First-principles data

Q: What does TPSS give for rocksalt CdO (remark: doubtful)?
A: The density of states within about 0.2 eV of the Fermi level is 0.041 states/eV per atom.

Q: What does revTPSS give for LaAuSb2 (No. 129) (remark: doubtful: the k-mesh, or the interpolation on it, may be too coarse)?
A: The density of states within about 0.2 eV of the Fermi level is 0.284 states/eV per atom.

Task: estimate the LDA result for hcp Mg.
Answer: density of states within about 0.2 eV of the Fermi level 0.419 states/eV per atom

Task: estimate the PBE result for TiNbCo6 (No. 187).
Answer: density of states within about 0.2 eV of the Fermi level 1.105 states/eV per atom

Task: estimate the optB88-vdW result for Ta2VWC2 (P3m1).
Answer: density of states within about 0.2 eV of the Fermi level 0.410 states/eV per atom

Q: What does PBEsol give for CuWAl6 (P4/mmm)?
A: The density of states within about 0.2 eV of the Fermi level is 0.639 states/eV per atom, the shear modulus (Hill average) is 27.62 GPa, the Young's modulus (Hill average) is 76.96 GPa, the elastic constant C11 is 160.3 GPa, the elastic constant C12 is 118.3 GPa and the elastic constant C13 is 85.33 GPa.

Q: What does PBE give for HfWNb2N4 (P-6m2)?
A: The density of states within about 0.2 eV of the Fermi level is 0.362 states/eV per atom.

Task: estimate the r²SCAN result for TaNbMo2 (Fm-3m) (on the lattice of TaWMo2).
Answer: density of states within about 0.2 eV of the Fermi level 0.553 states/eV per atom, mean Fermi velocity 8.414 10⁵ m/s, shear modulus (Hill average) 92.02 GPa, Young's modulus (Hill average) 247.1 GPa, elastic constant C11 438.4 GPa and elastic constant C12 173.8 GPa

Q: What does RPBE give for Si-II?
A: The density of states within about 0.2 eV of the Fermi level is 0.358 states/eV per atom, the mean Fermi velocity is 12.50 10⁵ m/s and the energy relative to the diamond structure is 323.0 meV/atom.

Q: What does PBE give for L12 Pt3Sn (No. 221) ((001) plane strained biaxially by +2%)?
A: The density of states within about 0.2 eV of the Fermi level is 0.276 states/eV per atom and the mean Fermi velocity is 3.368 10⁵ m/s.

Q: What does LDA give for YZnPb (No. 216)?
A: The density of states within about 0.2 eV of the Fermi level is 0.587 states/eV per atom, the mean Fermi velocity is 5.660 10⁵ m/s, the shear modulus (Hill average) is 19.49 GPa, the Young's modulus (Hill average) is 53.12 GPa, the elastic constant C11 is 106.5 GPa and the elastic constant C12 is 43.43 GPa.

Q: What does PBEsol give for TiN (+1.2% uniaxial strain parallel to [001])?
A: The density of states within about 0.2 eV of the Fermi level is 0.406 states/eV per atom, the mean Fermi velocity is 7.268 10⁵ m/s, the Drude plasma energy (mean over directions) is 7.878 eV, the Drude plasma energy (in the basal plane) is 7.911 eV, the Drude plasma energy (along c) is 7.811 eV and the resistivity times mean free path, ρλ (mean over directions) is 5.945 10⁻¹⁶ Ω m².
Experimentally, unstrained TiN (Fm-3m) has a plasma energy of 7 eV.